Ag₂Ru₅ in I4/mmm
functional: PBEsol
DOS within ~0.2 eV of EF: 1.029 states/eV per atom
Voigt–Reuss–Hill shear modulus: 113.6 GPa
Young's modulus (Voigt–Reuss–Hill average): 293.0 GPa
elastic constant C11: 474.7 GPa
elastic constant C12: 86.29 GPa
elastic constant C13: 166.8 GPa

NiAs-type PtSn in P63/mmc, +1.5% biaxial strain in the (0001) plane
functional: revTPSS
theoretical electronic band gap: 0.0 eV
measured: unstrained PtSn (B8_1, P63/mmc): band gap 0 eV (a metal, no gap)

InP₂Rb₃ in Ibam, lattice parameters set to K₃InP₂ values
functional: HSE06
theoretical electronic band gap: 1.6 eV

Au2AgPd2Sn in P-4m2, on the lattice of Au2AgIn2Sn
functional: LDA
DOS within ~0.2 eV of EF: 0.484 states/eV per atom

HfS₃ in P2₁/m, +2% [100] uniaxial strain
functional: HSE06+D3
frequency of the lowest Γ-point optical mode (negative values denote imaginary frequencies): 66.02 cm-1

HfNb₂Se₆ in P3̄1m
functional: LDA+SOC
DOS within ~0.2 eV of EF: 0.550 states/eV per atom

S₅TeTi₂W in P3m1, lattice parameters set to WMo₂S₅Te values
functional: HSE06+D3(BJ)
DOS within ~0.2 eV of EF: 0.177 states/eV per atom
spin polarization near the Fermi level: 44.53 %
largest local magnetic moment (spin contribution): 0.565 μ_B

Cd₂SSe₃Zn₂ in Amm2
functional: AK13
harmonic mean of the directional hole effective masses: 0.456 m_e

Au₂InSnSr in Imm2
functional: PBEsol
remark: without LO-TO splitting
maximum zone-center phonon frequency (no LO-TO splitting): 180 cm-1

AlB₂N₃ in P3m1, -0.5% [112̄0] uniaxial strain
functional: HSE06
theoretical Eg^dir: 5.677 eV

BiCa₃N in P6₃/mmc, lattice parameters set to Ca₃NSb values
functional: r²SCAN
theoretical Eg^dir: 0.917 eV

NiPd₃Ru₄Si₄ in I4̄2m
functional: HSE06
remark: doubtful
formation energy: -0.5 eV/atom